First-principles data

compound; space group; functional; remark; result
La3Pd5Si; Imma; r2SCAN; -; "3p-projected electron count per Si site in the occupied bands 2.9; Si 3p-band center vs. E_F (occupied states) -3.37 eV"
CsKCa2Sb2; P4mm; r2SCAN+rVV10; -; "E_hull 17 meV atom⁻¹; E_coh 2.94 eV/atom; theoretical density 3.37 g cm⁻³; energy of formation including the spin-orbit interaction -0.992 eV/atom"
RbCuF3; I4/mcm; r2SCAN; -; K_0 51 GPa
Mg2PdSi; P63/mmc; r2SCAN; -; "average Mg Bader charge 1.54 e; average Pd Bader charge -2.46 e; average Si Bader charge -0.62 e"
ZrCo2RuB; P4/mmm; r2SCAN; -; B-site V_zz 0.02 ×10²¹ V/m²
Y3IrAg; Fmmm; r2SCAN; metallic, and in good metals electrons carry most of the heat; "B/G ratio 4.50; speed of sound (longitudinal) 3.48 km s⁻¹; transverse sound velocity 1.44 km s⁻¹; mean sound speed 1.63 km s⁻¹; Debye temperature 167 K; lower limit of lattice thermal conductivity 0.42 W/(m K)"
Pd4Sn; Fdd2; r2SCAN; -; "partial DOS of Pd 4d states at E_F per eV and Pd atom 0.37; partial DOS of Sn 5s states at E_F per eV and Sn atom 0.10; partial DOS of Sn 5p states at E_F per eV and Sn atom 0.36"
TiTa2Ru; I4/mmm; r2SCAN; -; "reflectivity (450 nm) 56 %; reflectivity (550 nm) 54 %; reflectivity (633 nm) 55 %; reflectivity (650 nm) 56 %"